DFT results

r2SCAN-L gives a neutral Zn-on-Te antisite defect (site 1 of 2) in Zn7S5Te2 (No. 8) (28-atom supercell, elemental reference states) (remark: doubtful: it includes the strain energy of another functional's geometry) a formation energy of 3.3 eV.
HSE06 predicts that Ca2Rh3As (R-3m) has an electronic DOS in a window of about ±0.4 eV centered on the Fermi energy of 0.377 states/eV per atom.
SevenNet-0 (machine-learned potential) gives U2Co3Ge (uranium cobalt germanide) (No. 194) a volume per atom of 15 Å³ per atom.
HSE06+D3(BJ) predicts that a neutral Cu interstitial in ordered GaTe0.375Se0.625 (No. 8) (cell size N_atoms = 32) has a computed largest gap near E_F of 1.099 eV and a computed energy gap between occupied and unoccupied states of 0.000 eV.